Calculated properties

With binary-encounter-Bethe (BEB) theory on G0W0 levels//ωB97X-D3(BJ), we obtain for gaseous RuO(OH)2 (name: dihydroxooxoruthenium) (remark: not checked against measurements; a ground state's spin is unsure) a total electron ionization (EI) cross-section maximum of 11.1 Å² and an E(σ_max) for electron-impact ionization of 90 eV.
Calculations on gaseous SiFClBr2 (name: dibromochlorofluorosilane) with binary-encounter-Bethe (BEB) theory on Hartree-Fock orbitals with an ωB97M-V threshold (remark: this method missed its lab check) yield a total electron ionization (EI) cross-section maximum of 13.2 Å².
Calculations on gaseous BCl3(NMe3) (name: trichloro(trimethylamine)boron) with binary-encounter-Bethe (BEB) theory on G0W0 levels//ωB97X-D3(BJ) (remark: this method missed its lab check) yield a total electron ionization (EI) cross-section maximum of 23.5 Å².
Calculations on gaseous SnMe2(OMe) (name: methoxodimethyltin) with binary-encounter-Bethe (BEB) theory on G0W0 levels//ωB97X-D3(BJ) (remark: this method missed its lab check) yield a total electron ionization (EI) cross-section maximum of 15.9 Å².
With binary-encounter-Bethe (BEB) theory on G0W0 levels//ωB97X-D3(BJ), we obtain for gaseous InH2(NHtBu) (name: (tert-butylamido)dihydridoindium) (remark: this method missed its lab check) a total electron ionization (EI) cross-section maximum of 19.7 Å².
Calculations on gaseous Mg(OH)(Me-amd) (name: (N,N'-dimethylacetamidinato)(hydroxo)magnesium) with binary-encounter-Bethe (BEB) theory on Hartree-Fock orbitals with an ωB97M-V threshold (remark: this method missed its lab check) yield a total electron ionization (EI) cross-section maximum of 18.0 Å².
Calculations on gaseous GaMe2(dmp) (name: (3-dimethylaminopropyl)dimethylgallium) with binary-encounter-Bethe (BEB) theory on Hartree-Fock orbitals with an ωB97M-V threshold (remark: this method missed its lab check) yield a total electron ionization (EI) cross-section maximum of 24.1 Å².
Calculations on gaseous Mo(NtBu)2Cl (name: bis(tert-butylimido)chloromolybdenum) with binary-encounter-Bethe (BEB) theory on G0W0 levels//ωB97X-D3(BJ) (remark: not checked against measurements) yield a total electron ionization (EI) cross-section maximum of 36.5 Å² and an E(σ_max) for electron-impact ionization of 72 eV.
With binary-encounter-Bethe (BEB) theory on G0W0 levels//ωB97X-D3(BJ), we obtain for gaseous SnMe2(SiH3) (name: dimethyl(silyl)tin) (remark: this method missed its lab check) a total electron ionization (EI) cross-section maximum of 16.2 Å².
With binary-encounter-Bethe (BEB) theory on G0W0 levels//ωB97X-D3(BJ), we obtain for gaseous Ru(CO)4(CNMe) (name: tetracarbonyl(methyl isocyanide)ruthenium) (remark: not checked against measurements) a total electron ionization (EI) cross-section maximum of 25.1 Å² and an E(σ_max) for electron-impact ionization of 84 eV.
Calculations on gaseous AuCl2 (name: gold dichloride) with binary-encounter-Bethe (BEB) theory on G0W0 levels//ωB97X-D3(BJ) (remark: not checked against measurements) yield a total electron ionization (EI) cross-section maximum of 12.7 Å² and an E(σ_max) for electron-impact ionization of 74 eV.
Calculations on gaseous GaCl3(OMe2) (name: trichloro(dimethyl ether)gallium) with binary-encounter-Bethe (BEB) theory on G0W0 levels//ωB97X-D3(BJ) (remark: this method missed its lab check) yield a total electron ionization (EI) cross-section maximum of 20.1 Å².
Calculations on gaseous Ga(NMe2) (name: (dimethylamido)gallium) with binary-encounter-Bethe (BEB) theory on Hartree-Fock orbitals with an ωB97M-V threshold (remark: this method missed its lab check) yield a total electron ionization (EI) cross-section maximum of 11.5 Å².
Calculations on gaseous NiClBr (name: bromochloronickel) with binary-encounter-Bethe (BEB) theory on G0W0 levels//ωB97X-D3(BJ) (remark: not checked against measurements) yield a total electron ionization (EI) cross-section maximum of 10.2 Å² and an E(σ_max) for electron-impact ionization of 77 eV.
With binary-encounter-Bethe (BEB) theory on Hartree-Fock orbitals with an ωB97M-V threshold, we obtain for gaseous SiMe (name: methylsilicon) (remark: this method missed its lab check) a total electron ionization (EI) cross-section maximum of 7.42 Å².
With binary-encounter-Bethe (BEB) theory on G0W0 levels//ωB97X-D3(BJ), we obtain for gaseous SiMe2(tBu) (name: (tert-butyl)dimethylsilicon) (remark: this method missed its lab check) a total electron ionization (EI) cross-section maximum of 22.4 Å².
Calculations on gaseous Ta(NtBu)(NEt2)2 (name: (tert-butylimido)bis(diethylamido)tantalum) with binary-encounter-Bethe (BEB) theory on G0W0 levels//ωB97X-D3(BJ) (remark: not checked against measurements) yield a total electron ionization (EI) cross-section maximum of 49.9 Å² and an E(σ_max) for electron-impact ionization of 71 eV.
With binary-encounter-Bethe (BEB) theory on Hartree-Fock orbitals with an ωB97M-V threshold, we obtain for gaseous AlEt2Cl (name: chlorodiethylaluminium) (remark: this method missed its lab check) a total electron ionization (EI) cross-section maximum of 17.2 Å².
Calculations on gaseous GaCl2(NMe2) (name: dichloro(dimethylamido)gallium) with binary-encounter-Bethe (BEB) theory on Hartree-Fock orbitals with an ωB97M-V threshold (remark: this method missed its lab check) yield a total electron ionization (EI) cross-section maximum of 16.0 Å².
With binary-encounter-Bethe (BEB) theory on G0W0 levels//ωB97X-D3(BJ), we obtain for gaseous Rh(CO)2 (name: dicarbonylrhodium) (remark: not checked against measurements) a total electron ionization (EI) cross-section maximum of 13.1 Å² and an E(σ_max) for electron-impact ionization of 83 eV.
With binary-encounter-Bethe (BEB) theory on G0W0 levels//ωB97X-D3(BJ), we obtain for gaseous Hf(NEt2)3 (name: tris(diethylamido)hafnium) (remark: not checked against measurements) a total electron ionization (EI) cross-section maximum of 50.2 Å² and an E(σ_max) for electron-impact ionization of 70 eV.
Calculations on gaseous Hf(NH2)4 (name: tetraamidohafnium) with binary-encounter-Bethe (BEB) theory on G0W0 levels//ωB97X-D3(BJ) (remark: not checked against measurements) yield a total electron ionization (EI) cross-section maximum of 16.9 Å² and an E(σ_max) for electron-impact ionization of 74 eV.
Calculations on gaseous ZnCl(OiPr) (name: chloro(isopropoxo)zinc) with binary-encounter-Bethe (BEB) theory on Hartree-Fock orbitals with an ωB97M-V threshold (remark: this method missed its lab check) yield a total electron ionization (EI) cross-section maximum of 14.7 Å².
With binary-encounter-Bethe (BEB) theory on G0W0 levels//ωB97X-D3(BJ), we obtain for gaseous GeMe3Br (name: bromotrimethylgermane) (remark: this method missed its lab check) a total electron ionization (EI) cross-section maximum of 17.7 Å².